Crystal & Symmetry & Method & Result \\
\hline
Sc6Ni5Pt & Cmmm & r2SCAN & formation energy -0.61 eV per atom \\
rhombohedral ZnPdNiLa & R3m & r2SCAN & bulk modulus 86 GPa \\